[DFT-HSE06] stannite copper cadmium tin selenide, Hf_Sn, 1 in 4: computed widest gap in the density of states around EF = 0.986 eV, computed E_LUMO − E_HOMO = 0.986 eV [experiment: undoped Cu2CdSnSe4 (tetragonal, I-42m): band gap = 0.96 eV]
[r²SCAN+rVV10] Mo4Co3 in No. 65, neutral Mo_Co, 28-atom cell, Co-rich: defect formation enthalpy ΔHf = 0.3 eV
[DFT-HSE06] YRh2PdGa4(11-20) surface in No. 166, 8.4 Å film: computed VBM–CBM gap = 0.0 eV
[DFT-PBEsol] Sr5Ga5Bi in No. 187, Pb_Bi, 1 in 4: electronic density of states near the Fermi level (within about 0.4 eV) = 0.311 states/eV per atom
[DFT-HSE06] Pb5STeSe3 in No. 44: formation enthalpy = -0.6 eV per atom
[DFT-HSE06] MgAlGaSnAs4 in No. 82: VRH shear modulus G = 33.84 GPa, E_Hill = 86.32 GPa, formation energy referenced to the I-42m phases of MgGa2SnAs4 and MgAl2SnAs4 = 1.064 meV atom⁻¹, Poisson's ratio (Hill) = 0.275, polycrystalline longitudinal elastic wave velocity vl = 4.938 km s⁻¹, polycrystalline transverse sound velocity = 2.750 km s⁻¹
[rev-vdW-DF2] AgSCO3F3 in No. 148, free-standing 2D crystal, 1 layer: directionally averaged hole effective mass (harmonic mean) = 1.690 m₀
[PET-OMat-S (machine-learned potential)] Cs2Na2SeTe in No. 99: elastic stiffness coefficient c44 = 6.73 GPa, Poisson's ratio (Hill) = 0.267, polycrystalline longitudinal elastic wave velocity vl = 2.643 km s⁻¹, polycrystalline transverse sound velocity = 1.490 km s⁻¹, θD from elastic constants = 146.6 K
[DFT-r2SCAN] NiNbO4(001) surface in No. 12, 6.1 Å film: mean NN distance = 1.858 Å, film thickness (nucleus to nucleus) = 4.634 Å, minimum nearest-neighbour distance = 1.764 Å
[DFT (LDA)] Bi2SbSe3 in No. 164, As_Bi (site 2 of 2), 1 in 12 (remark: doubtful: it includes the strain energy of another functional's geometry): substitution energy = 0.7 eV
[DFT-PBEsol] Co2Pt2NiAl(110) surface in No. 99, 5.7 Å film: WF = 5.1 eV
[DFT-r2SCAN] TiV2MoO10 in No. 75, neutral Cu_i, 28-atom cell: computed widest gap in the density of states around EF = 0.488 eV, computed E_LUMO − E_HOMO = 0.000 eV
[DFT-PBEsol] Hf2Mn3Ge in R-3m, neutral Hf vacancy, 24-atom cell, from the pure elements: defect formation enthalpy ΔHf = 3.6 eV
[r²SCAN+D3(BJ)] θ-Al2Cu in I4/mcm, (101) surface, 9.4 Å film: WF = 4.6 eV
[DFT-r2SCAN] Y3Rh8Ga in No. 8, neutral Vac_Y (next to 3 Ga, 12 Rh and 1 Y), 36-atom cell, from the pure elements (remark: doubtful: it includes the strain energy of another functional's geometry): defect formation enthalpy ΔHf = 2.7 eV
[r²SCAN-L] TlIrCrO6 in No. 149, neutral Cu_i, 27-atom cell, from the pure elements (remark: doubtful: it includes the strain energy of another functional's geometry): defect formation enthalpy ΔHf = -0.2 eV
[DFT-PBEsol] IrCoPtAl(110) surface in No. 99, 7.8 Å film: surface energy σ = 2.3 J/m2
[DFT (LDA)] Fe2MnGeN in No. 140 (remark: not the ground state): electronic density of states near the Fermi level (within about 0.2 eV) = 0.816 states/eV per atom, spin polarisation near the Fermi level = 25.81 %, largest atomic spin magnetic moment = 1.728 Bohr magnetons
[r²SCAN+SOC] Ta5W4Al(101) surface in No. 123, 9.6 Å film (remark: doubtful: it includes the strain energy of another functional's geometry): surface energy σ = 3.4 J/m2
[DFT-PBEsol] Ba5Mg in C2/m, (100) surface, 6.8 Å film: surface energy σ = 0.4 J/m2
[BEEF-vdW] TiPt2S2Se4 in No. 164, neutral Ti_Pt, 36-atom cell (remark: doubtful: it relaxed to a cell whose proportions differ from the given one's by over 8%): electronic density of states near the Fermi level (within about 0.4 eV) = 0.408 states/eV per atom
[PBEsol+DMFT] NiAuIn4(101) surface in No. 123, 3.7 Å film: computed VBM–CBM gap = 0.0 eV
[DFT-HSE06] KAuC2 in P4/mmm, (110) surface, 12.0 Å film: mean NN distance = 1.885 Å, film thickness (nucleus to nucleus) = 9.195 Å, minimum nearest-neighbour distance = 1.235 Å
[DFT-HSE06] CaScAu4(110) surface in No. 123, 10.1 Å film: electronic density of states near the Fermi level (within about 0.2 eV) = 0.426 states/eV per atom